{"compound": "ZrSiO4", "space_group": "I41/amd", "system": "Ta on Si's site", "method": "r²SCAN with HSE06 band edges", "remark": "the carriers may be the host's own; a charge may not be stable; a further charge may be stable; this method missed its lab check", "lowest charge state that is stable [e]": -3}
{"compound": "amorphous InGaZnO_x (In/Ga/Zn molar ratio 1/1/2)", "system": "O atom (bonded to 1 Ga and 3 Zn at 1.88 to 2.13 Å), defect-free, quenched sample 8", "method": "LAK on r²SCAN geometries", "remark": "such values missed their lab check; a learned potential made the glass", "¹⁷O quadrupolar coupling constant C_Q [MHz]": -1.94}
{"compound": "CH₃N(CH₃)NH* → N(CH₃)₂* + NH* on Hf/N-terminated HfN(100)", "method": "harmonic transition-state theory on rev-vdW-DF2", "remark": "this method missed its lab check on barriers", "lg(k_fwd/s⁻¹) at 200 °C": 6.0, "lg(k_fwd/s⁻¹) at 300 °C": 7.4, "lg(k_fwd/s⁻¹) at 400 °C": 8.3, "log10 of the reverse reaction rate per site in s⁻¹ at unit coverages and 300 °C": -4.5}
{"compound": "wurtzite GaN", "space_group": "P6₃mc", "system": "complex formed by a sulfur-for-nitrogen substitution and the nitrogen vacancy (SN–VN), charge +1, spin 1/2, about C1 symmetry, nucleus: Ga with 4 N at 1.94 to 1.95 Å, 3.16 Å from the atom with the most spin", "method": "PBEsol on HSE06 geometries", "remark": "the isotropic part lacks core polarization", "isotropic hf interaction constant a of ⁶⁹Ga [MHz]": 61.8, "⁶⁹Ga anisotropic hyperfine parameter b (A∥ = a + 2b) [MHz]": 4.07}